Task: estimate the PBEsol result for an Y$_{\mathrm{Al}}$ center in zinc-blende aluminum phosphide (charge state q = 0) (remark: from a small supercell, whose images affect the defect strongly).
Answer: distance from Y to P (the 4 nearest P) 2.63 Å and stretching force constant between Y and P (the 4 nearest P) 7.4 eV/Å²